With PBEsol, we obtain for platinum incorporated on the iridium sublattice in A15 V3Ir (with 12.5% platinum) a density of states within about 0.4 eV of the Fermi energy of 0.861 states/eV per atom.
Calculations on germanium incorporated on the zinc sublattice (6-fold site) in Hf3Zn3N (Fd-3m) (1 in every 12 substituted) with r2SCAN yield a substitutional energy of 0.00 eV.